Calculated properties

- YIn₂AlN₄ (I-4), lattice fixed to that of ScIn₂AlN₄: HSE calculated band gap 2.5 eV
- LaSc₅O₉ (Cm): HSE calculated band gap 4.7 eV
- Ni₂CuSn (I4/mmm): WC calculated band gap 0.0 eV
- MgLaCu (P4/nmm): MS0 calculated band gap 0.0 eV